Computed values

a-In-Ga-O (cation ratio In:Ga = 2:1), In atom (neighbours O at 2.12, 2.13, 2.17 and 2.26 Å; nearest metal In at 3.26 Å; 1.82 Å from the defect) with the most spin in its sphere at an O vacancy (charge +1; the missing O was bonded to 2 In and 1 Ga; nearest metals In at 1.8 Å, In at 2.1 Å, Ga at 2.6 Å, Ga at 3.2 Å and Ga at 3.4 Å) by r2SCAN (remark: not checked against measurements; a learned potential made the glass; this method's Ga and In couplings were 30 to 70% too small in two measured radicals; the isotropic part lacks core polarization; this form is never the stable one in HSE06) -> isotropic ¹¹⁵In HFCC 4152 MHz, smallest-magnitude principal value of the ¹¹⁵In hyperfine tensor 4058 MHz, principal value of A(¹¹⁵In) with the second-largest magnitude 4060 MHz, strongest principal hyperfine coupling to the indium-115 nucleus 4338 MHz
amorphous multicomponent oxide with In, Ga and Zn cations in a mole ratio of 1:2:1, In atom (neighbours O at 2.08, 2.09, 2.15, 2.28 and 2.31 Å; H at 2.03 Å; nearest metal In at 3.05 Å; 2.03 Å from the defect) with the most spin in its sphere at an O vacancy holding two H (charge +1; as H2; the missing O was bonded to 2 In, 1 Ga and 1 Zn; nearest metals Zn at 2.3 Å, In at 2.3 Å, In at 2.5 Å, Ga at 2.5 Å and In at 3.3 Å) by HSE06 on r²SCAN geometries (remark: not checked against measurements; a learned potential made the glass; this method's Ga and In couplings were 30 to 70% too small in two measured radicals; the isotropic part lacks core polarization; this form is never the stable one in HSE06) -> isotropic ¹¹⁵In HFCC 1416 MHz, smallest-magnitude principal value of the ¹¹⁵In hyperfine tensor 1359 MHz, principal value of A(¹¹⁵In) with the second-largest magnitude 1366 MHz, strongest principal hyperfine coupling to the indium-115 nucleus 1522 MHz
a-In-Zn-O (cation ratio In:Zn = 1:5), In atom (neighbours O at 2.07, 2.08, 2.12, 2.20 and 2.21 Å; nearest metal Zn at 2.89 Å; 4.27 Å from the defect) at interstitial H (charge 0; as H on metal; nearest metals Zn at 1.7 Å, Zn at 1.7 Å, In at 2.8 Å, Zn at 3.0 Å and In at 3.0 Å) by LAK on r²SCAN geometries (remark: a learned potential made the glass; the structure isn't a minimum in HSE06; the isotropic part lacks core polarization; this form is never the stable one in HSE06) -> isotropic ¹¹⁵In HFCC -31.1 MHz, smallest-magnitude principal value of the ¹¹⁵In hyperfine tensor -28.2 MHz, principal value of A(¹¹⁵In) with the second-largest magnitude -31.8 MHz, strongest principal hyperfine coupling to the indium-115 nucleus -33.2 MHz
amorphous multicomponent oxide with In, Ga and Zn cations in a mole ratio of 1:3:2, In atom (neighbours O at 2.11, 2.12, 2.17, 2.20, 2.23 and 2.48 Å; nearest metal Ga at 3.01 Å; 5.54 Å from the defect) at an O vacancy (charge +1; the missing O was bonded to 2 Ga and 1 Zn; nearest metals Ga at 1.7 Å, Zn at 2.9 Å, Ga at 3.0 Å, Ga at 3.1 Å and Ga at 3.3 Å) by HSE06 on r²SCAN geometries (remark: not checked against measurements; a learned potential made the glass; this method's Ga and In couplings were 30 to 70% too small in two measured radicals; the isotropic part lacks core polarization; this form is never the stable one in HSE06) -> isotropic ¹¹⁵In HFCC 47.9 MHz, smallest-magnitude principal value of the ¹¹⁵In hyperfine tensor 46.3 MHz, principal value of A(¹¹⁵In) with the second-largest magnitude 46.5 MHz, strongest principal hyperfine coupling to the indium-115 nucleus 50.9 MHz
a-In-Zn-O (cation ratio In:Zn = 1:3), In atom (neighbours O at 2.07, 2.08, 2.15, 2.17 and 2.31 Å; nearest metal Zn at 2.92 Å; 3.84 Å from the defect) at an O vacancy (charge +1; the missing O was bonded to 2 In and 2 Zn; nearest metals In at 1.8 Å, In at 2.3 Å, Zn at 2.5 Å, Zn at 2.9 Å and Zn at 2.9 Å) by r2SCAN (remark: not checked against measurements; a learned potential made the glass; it may ionize in a larger cell; this method's Ga and In couplings were 30 to 70% too small in two measured radicals; the isotropic part lacks core polarization; this form is never the stable one in HSE06) -> isotropic ¹¹⁵In HFCC 109 MHz, smallest-magnitude principal value of the ¹¹⁵In hyperfine tensor 108 MHz, principal value of A(¹¹⁵In) with the second-largest magnitude 108 MHz, strongest principal hyperfine coupling to the indium-115 nucleus 110 MHz
amorphous InGaZnO4 (cooled at 270 K/ps), In atom (neighbours O at 2.09, 2.12, 2.14, 2.25, 2.31 and 2.40 Å; nearest metal Zn at 2.99 Å; 2.75 Å from the defect) at interstitial H (charge 0; as H on metal; nearest metals Zn at 1.7 Å, Zn at 1.9 Å, In at 2.7 Å, Ga at 2.9 Å and Ga at 3.1 Å) by HSE06 on r²SCAN geometries (remark: a learned potential made the glass; the structure isn't a minimum in HSE06; this method's Ga and In couplings were 30 to 70% too small in two measured radicals; the isotropic part lacks core polarization; this form is never the stable one in HSE06) -> isotropic ¹¹⁵In HFCC -59.9 MHz, smallest-magnitude principal value of the ¹¹⁵In hyperfine tensor -58.2 MHz, principal value of A(¹¹⁵In) with the second-largest magnitude -60.3 MHz, strongest principal hyperfine coupling to the indium-115 nucleus -61.1 MHz
amorphous multicomponent oxide with In, Ga and Zn cations in a mole ratio of 5:1:3, In atom (neighbours O at 2.11, 2.11, 2.18, 2.22, 2.24 and 2.28 Å; nearest metal Zn at 3.13 Å; 4.56 Å from the defect) at interstitial H (charge 0; as H on metal; nearest metals Zn at 1.8 Å, In at 2.0 Å, In at 2.7 Å, Zn at 2.9 Å and Zn at 3.6 Å) by r2SCAN (remark: a learned potential made the glass; the structure isn't a minimum in HSE06; this method's Ga and In couplings were 30 to 70% too small in two measured radicals; the isotropic part lacks core polarization; this form is never the stable one in HSE06) -> isotropic ¹¹⁵In HFCC -28.6 MHz, smallest-magnitude principal value of the ¹¹⁵In hyperfine tensor -20.8 MHz, principal value of A(¹¹⁵In) with the second-largest magnitude -32.0 MHz, strongest principal hyperfine coupling to the indium-115 nucleus -33.1 MHz
a-In-Ga-O (cation ratio In:Ga = 1:5), In atom (neighbours O at 2.06, 2.08, 2.10 and 2.27 Å; nearest metal Ga at 3.02 Å; 1.94 Å from the defect) at an O vacancy (charge +1; the missing O was bonded to 1 In and 2 Ga; nearest metals Ga at 1.7 Å, In at 1.9 Å, Ga at 2.3 Å, Ga at 3.2 Å and Ga at 3.4 Å) by LAK on r²SCAN geometries (remark: not checked against measurements; a learned potential made the glass; the isotropic part lacks core polarization; this form is never the stable one in HSE06) -> isotropic ¹¹⁵In HFCC 1074 MHz, smallest-magnitude principal value of the ¹¹⁵In hyperfine tensor 1019 MHz, principal value of A(¹¹⁵In) with the second-largest magnitude 1028 MHz, strongest principal hyperfine coupling to the indium-115 nucleus 1174 MHz
a-In-Ga-O (cation ratio In:Ga = 1:1), In atom (neighbours O at 2.05, 2.09, 2.13, 2.18 and 2.20 Å; nearest metal In at 3.35 Å; 4.28 Å from the defect) at an O vacancy (charge +1; the missing O was bonded to 3 Ga; nearest metals Ga at 2.0 Å, Ga at 2.0 Å, Ga at 2.4 Å, In at 3.4 Å and Ga at 3.7 Å) by LAK on r²SCAN geometries (remark: not checked against measurements; a learned potential made the glass; it may ionize in a larger cell; the isotropic part lacks core polarization; this form is never the stable one in HSE06) -> isotropic ¹¹⁵In HFCC 52.6 MHz, smallest-magnitude principal value of the ¹¹⁵In hyperfine tensor 52.0 MHz, principal value of A(¹¹⁵In) with the second-largest magnitude 52.1 MHz, strongest principal hyperfine coupling to the indium-115 nucleus 53.6 MHz
a-In-Ga-O (cation ratio In:Ga = 1:2), In atom (neighbours O at 2.07, 2.10, 2.16, 2.21, 2.41 and 2.47 Å; nearest metal Ga at 2.88 Å; 4.02 Å from the defect) at an O vacancy (charge +1; the missing O was bonded to 1 In and 2 Ga; nearest metals Ga at 1.7 Å, In at 2.1 Å, Ga at 2.5 Å, In at 3.1 Å and Ga at 3.6 Å) by LAK on r²SCAN geometries (remark: not checked against measurements; a learned potential made the glass; the isotropic part lacks core polarization; this form is never the stable one in HSE06) -> isotropic ¹¹⁵In HFCC 99.0 MHz, smallest-magnitude principal value of the ¹¹⁵In hyperfine tensor 97.0 MHz, principal value of A(¹¹⁵In) with the second-largest magnitude 97.0 MHz, strongest principal hyperfine coupling to the indium-115 nucleus 102 MHz
amorphous multicomponent oxide with In, Ga and Zn cations in a mole ratio of 1:1:2, In atom (neighbours O at 2.08, 2.14, 2.23, 2.26, 2.27 and 2.36 Å; nearest metal Zn at 2.99 Å; 5.22 Å from the defect) at an O vacancy holding one H (charge 0; as H on metal; the missing O was bonded to 1 Ga and 2 Zn; nearest metals Ga at 1.8 Å, Zn at 2.1 Å, Zn at 2.7 Å, Zn at 2.8 Å and Zn at 3.7 Å) by LAK on r²SCAN geometries (remark: not checked against measurements; a learned potential made the glass; it may ionize in a larger cell; the isotropic part lacks core polarization; this form is never the stable one in HSE06) -> isotropic ¹¹⁵In HFCC 93.0 MHz, smallest-magnitude principal value of the ¹¹⁵In hyperfine tensor 91.0 MHz, principal value of A(¹¹⁵In) with the second-largest magnitude 91.0 MHz, strongest principal hyperfine coupling to the indium-115 nucleus 96.0 MHz
amorphous In-Ga-Zn oxide (In:Ga:Zn = 3:2:1), In atom (neighbours O at 2.04, 2.06, 2.11, 2.22 and 2.36 Å; nearest metal Ga at 3.17 Å; 2.56 Å from the defect) at an O vacancy (charge +1; the missing O was bonded to 1 In, 1 Ga and 1 Zn; nearest metals Ga at 1.9 Å, Zn at 2.5 Å, In at 2.6 Å, In at 3.1 Å and Ga at 3.4 Å) by HSE06 on r²SCAN geometries (remark: not checked against measurements; a learned potential made the glass; it may ionize in a larger cell; this method's Ga and In couplings were 30 to 70% too small in two measured radicals; the isotropic part lacks core polarization; this form is never the stable one in HSE06) -> isotropic ¹¹⁵In HFCC 111 MHz, smallest-magnitude principal value of the ¹¹⁵In hyperfine tensor 109 MHz, principal value of A(¹¹⁵In) with the second-largest magnitude 109 MHz, strongest principal hyperfine coupling to the indium-115 nucleus 116 MHz